With HSE06-D3(BJ)//r²SCAN+rVV10, we obtain for the reaction MoOCl4 → MoOCl3* + Cl* (opening one of the surface's Si-Si bonds) on H-capped silicon (100)-(2×1) surface, one H on each atom of the dimers (simulation cell cross-section 1.18 nm²) (remark: not checked against measurements; the path was followed in a higher electronic state) a reaction energy (from the separated reactants to the adsorbed products) of -2.37 eV.
With r²SCAN, we obtain for polar o-HfO₂ with 6.25% of the cations replaced by Si (εxx = εyy = -2% referred to the polar phase's (001) plane, this phase's own lowest-energy orientation, one SQS realization, Hf₃₀Si₂O₆₄) (remark: not checked against measurements) a shortest edge of the pseudocubic cell of 4.897 Å, a middle edge of the pseudocubic cell of 5.096 Å and a longest edge of the pseudocubic cell of 5.192 Å.
Calculations on a single Cu adatom at a close-packed step, with Ta in every second site of its edge, of Cu(100) with PBEsol (remark: the same calculation in r2SCAN+rVV10 missed its lab check on metal adatoms; the added element's arrangement is assumed) yield an adsorption energy at the step's foot, from the free atom (negative if bound) of -3.908 eV.
With transition-state theory on PBE0-D3(BJ), we obtain for the gas-phase reaction Si(NHiPr)(OMe)3 → Si(NH2)(OMe)3 + propene (remark: not checked against measurements) a log10 of the high-pressure rate constant in s⁻¹ (200 °C) of -19.7, a log10 of the high-pressure rate constant in s⁻¹ (300 °C) of -14.0 and a log10 of the high-pressure rate constant in s⁻¹ (400 °C) of -9.9.
With r²SCAN-D4//ωB97X-D3(BJ), we obtain for WO₂Cl₂ + HI → WO₂ClI + HCl (gas-phase protonolysis) (remark: the same calculation in ωB97M-V missed its lab check on activation energies) an activation enthalpy at 298 K (from separated reactants, singlet path) of 46.8 kJ/mol.
With transition-state theory on ωB97M(2)//PBE0-D3(BJ) with Lindemann falloff, we obtain for the gas-phase reaction Al(CH3O)I2 → AlHI2 + HCHO (remark: the same calculation in ωB97M-V missed its lab check on main-group rates; the saddle lies below the separated products) a log10 of the rate constant in s⁻¹ (300 °C, in 100 Pa of N2) of -4.1.
Calculations on a pair of neutral Se and Sr atoms in vacuum (lowest-energy state found, classical scattering from the repulsive branch, as a function of c.m. collision energy) with scalar-relativistic PBE0 (remark: not checked against measurements) yield a momentum-transfer cross section (at 100 eV) of 4.75 Å², a momentum-transfer cross section (at 300 eV) of 2.84 Å², a momentum-transfer cross section (at 1000 eV) of 1.48 Å² and a momentum-transfer cross section (at 3000 eV) of 0.784 Å².
Calculations on wurtzite AlN with Zn on 8.33% of the cation sites and Si on 8.33% of the cation sites ((0001) film at -1% biaxial strain, one quasi-random Al40Zn4Si4N48 cell, uniform polarization reversal through the layered hexagonal structure) with HSE06 on r²SCAN+rVV10 geometries yield a calculated band gap (at the transition state) of 4.50 eV.
With HISS, we obtain for F interstitial in amorphous In-Ga-Zn-O (In:Ga:Zn = 1:2:1) (at a site where it rests at charge -1 as a fluoride ion, with F bonded to Ga at 1.81 Å, Fermi level at the conduction band minimum, against ½F2) (remark: a learned potential made the glass; not checked against measurements; one site in one model) a formation energy (charge -1) of -4.03 eV.
With r²SCAN+rVV10, we obtain for tetragonal (P42/nmc) ZrO₂ co-doped with Gd on 12.5% and Ti on 6.25% of the cation sites, with compensating vacancies on 3.12% of the O sites (σ = 0, single SQS configuration, Zr₂₆Gd₄Ti₂O₆₂) (remark: not checked against measurements) a shortest edge of the pseudocubic cell of 5.107 Å, a middle edge of the pseudocubic cell of 5.137 Å and a longest edge of the pseudocubic cell of 5.162 Å.
Calculations on an adatom of Pt on free-standing monolayer arsenene (buckled honeycomb) with HSE06 (remark: the same atoms are lower as another defect; depends on the cell's size; not checked against measurements) yield a binding energy of the free neutral atom to the sheet (positive if bound) of 3.33 eV.
With r²SCAN+rVV10, we obtain for zinc- and germanium-codoped wurtzite GaN, with 4.17% and 4.17% of cation sites occupied, respectively (σ = 0, single SQS configuration, Ga₄₄Zn₂Ge₂N₄₈) a density of 6.140 g/cm³, an effective polar phonon frequency (perpendicular to c) of 552 cm-1 and an effective polar phonon frequency (along c) of 530 cm-1.